DFT results

Nb2Tl5S4Br9 (space group C2/m, No. 12), Pb dopant on a Tl site (6-fold site), 1 out of 10 by optB88-vdW (remark: doubtful: it includes the strain energy of another functional's geometry) → substitution energy E_sub 1.07 eV
Mn6Co5Ga(010) (space group Cmmm, No. 65), film thickness 18.1 Å by DFT (PBEsol) → net spin moment 1.96 μ_B/atom